First-principles data

At the rev-vdW-DF2 level, atomic Cu on H-precovered (19.2 nm⁻²) Al-terminated θ-CuAl2(001) (slab cell with a surface area of 1.46 nm²) shows a Bader charge on the adsorbate (net) of -0.09 e, a ΔΦ (after minus before adsorption) of -0.34 eV and a maximum harmonic vibrational wavenumber of the adsorbate of 221 cm⁻¹.
According to ωB97M-V/SMD//B3LYP-D4, the Ge(SiH3)3-H cluster modelling SiGe, with its Ge-H bond oxidized by H2O2 + HF in aqueous solution (3 extra explicit H2O, preassociated etchant at 1 mol/L, concerted oxidation) (remark: this method missed its lab check; probably too high, as this functional overestimates saddles with a long O-O bond) has a relative Gibbs energy of the TS referenced to separated reactants (Ge-O forms, H-O forms, Ge-H breaks, O-O breaks, H transfers, 25 °C) of 146.5 kJ/mol.
According to DD-PBE0 on HSE06 geometries, the Ge–C complex (GeAl–CN) in wurtzite AlN (charge -1, spin 1/2, about Cs symmetry, nucleus: Ge with 1 C at 1.91 Å and 3 N at 2.02 to 2.05 Å, part of the defect and with the most spin) (remark: this charge is never the stable one; the isotropic part lacks core polarization) has an a_iso(⁷³Ge) of -504 MHz and an anisotropic ⁷³Ge hyperfine coupling constant b (A∥ = a + 2b) of -10.2 MHz.
At the DD-r2SCAN level, the Li–Cd complex (Li_{i}–Cd_{Ga}) in wurtzite GaN (most stable geometry for each charge state) (remark: not checked against measurements) shows a relaxation volume of the defect with charge +1, electron chemical potential at the VBM of 12.8 Å³, a relaxation volume for q = +1, E_F at the CBM of 18.9 Å³, a dE_f/dε_∥ ((001) biaxial strain, tension positive, charge state +1, E_F = E_VBM) of -246 meV/%, a strain sensitivity of the defect formation energy under [100] uniaxial tensile stress, signed minimum over orientations (q = +1, Fermi level at VBM) of -101 meV/% and a maximum strain derivative of the defect formation energy over orientations, uniaxial tension along [100], charge state +1, Fermi level at the VBM of -74 meV/%.
According to DFT (r2SCAN), a near-interface carbon interstitial in Al2O3/4H-SiC(0001) (3.1 Å into the amorphous Al2O3 from interface 1, the Si face, (0001), of 4H-SiC against Al2O3, bonded to 1 Al + 2 O at charge +2, bonded to 4 Al at charge -4, Fermi level at the VBM of 4H-SiC, against graphite) (remark: one site in one model; not checked against measurements) has a defect formation energy in charge state 0 of 4.08 eV and a defect formation energy in charge state -1 of 5.42 eV.
According to rev-vdW-DF2, CH3CH(CH3)OH* → CH3CH(CH2)OH* + H* on Rh(111) with 2.5 nm⁻² of preadsorbed N,N'-dimethylacetamidinate (1.57 nm² cell, Me-amd: N,N'-dimethylacetamidinate) (remark: this method missed its lab check on clean surfaces' barriers) has an E_a from the adsorbed reactant of 0.79 eV.
At the r2SCAN on HSE06 geometries level, the Si–Ge complex (SiZr–GeZr) in monoclinic ZrO2 (#14) (charge state +1, total spin 1/2, approximate point group C1) shows a spin population summed over all Ge atoms of 0.00 electrons, a spin population summed over all O atoms of 1.03 electrons, a spin population summed over all Si atoms of -0.01 electrons and a spin population summed over all Zr atoms of -0.02 electrons.
According to PBEsol with a finer k-mesh on r2SCAN+rVV10 geometries, a shorted capacitor of wurtzite AlN (0001) between Pt(111) electrodes (8 cation planes thick, fcc Pt strained to fit the film, single domain, with 1/3 O added for each outermost cation at its top interface, polarized toward the top interface) (remark: not checked against measurements; an electrode reconstructed; an interface reacted; an electrode reconstructed in the reference capacitor; includes any change in the interface's reconstruction) has an energy relative to the stoichiometric interface (O2 reference at 0 K, uncorrected) of -1.52 eV per O added.
At the hybrid DFT (HSE06) level, a Ca dopant on a Sn site (CaSn) in rutile SnO2 (#136) (charge -1, spin 1/2, about Cs symmetry, nucleus: Sn with 6 O at 1.99 to 2.12 Å, 2.12 Å from the atom with the most spin) (remark: the isotropic part lacks core polarization) shows a smallest-magnitude principal value of the ¹¹⁹Sn hyperfine tensor of 131 MHz, a principal ¹¹⁹Sn hyperfine coupling constant of intermediate magnitude of 135 MHz and a tin-119 hyperfine tensor eigenvalue with the largest absolute value of 148 MHz.
At the DFT (r2SCAN) level, the C–As complex (CAs–AsGa) in zinc-blende GaAs (#216) (defect charge of -1) shows a q_Bader(Ga) averaged over 3 atoms 4.3 Å from the defect center of 0.66 e and a q_Bader(As) averaged over 3 atoms 4.7 Å from the defect center of -0.67 e.
At the ωB97M-V//r2SCAN+rVV10 level, the reaction O-H* + O-Hf(NMe2)3* → (O)2Hf(NMe2)2* + HNMe2 (later ligand exchange; following O-H* + Hf(NMe2)4 → O-Hf(NMe2)3* + HNMe2; the grafted Hf is bonded to one O and one OH of the surface) on amorphous Ta2O5 with 4.7 OH per nm² (1.27 nm² cell) (remark: r2SCAN+rVV10 missed its lab check on barriers; one patch of a glass that a learned potential made; the starting surface has a lower form) shows a reaction barrier referenced to the starting point of the path of 0.90 eV and a backward barrier from the adsorbed products of 1.33 eV.
According to CCSD(T)//ωB97X-D3(BJ), the gas-phase dissociation SiPhF3 → SiPhF2 + F (remark: not checked against measurements) has a ΔE_diss(0 K) of 7.06 eV.
According to ωB97M-V/SMD//B3LYP-D4, the first transition state in the aqueous oxidation of the Ge-Si bond of Ge(OH)3-SiH3 (a cluster model of SiGe) by H2O2 with HF (3 further explicit waters, etchant at 1 mol/L, its parts already together, multistep oxidation; at this point: Si-F forms and 2 H transfers) has a Wiberg bond index of the Ge–Si bond to the leaving group of 0.91, an IAO net charge q(Ge) of the central atom of 1.31 e and an IAO partial charge of the leaving silicon atom of 0.49 e.
According to DFT (r2SCAN), Nb (#229) (under [111] uniaxial tensile stress) has a smallest Christoffel matrix eigenvalue ρv² over all directions at 20% tensile strain of 26.5 GPa and a smallest Christoffel matrix eigenvalue ρv² over all directions at 27.5% tensile strain of 5.2 GPa.
According to r2SCAN+rVV10, a surface W atom (bonded to 10 W, and to C of the adsorbate; level with the adsorbate-free surface's top heavy atom) beside the adsorbed product of the step AlMe2(OiPr) → AlMe(OiPr)* + Me* on uncovered (110) face of tungsten (at a coverage of 0.88/nm²) (remark: the product may have lower forms) has a shortest W–W bond length of 2.67 angstrom, a largest bond length d(W–W) of 3.20 angstrom and a W–C bond length to the adsorbate of 2.27 angstrom.
At the RPBE//rev-vdW-DF2 level, SiI3* → SiI2* + I* on Co/Si-terminated CoSi2(110) (remark: not checked against measurements; an adsorbate has partly split) shows a reaction energy with each species adsorbed separately of -0.22 eV.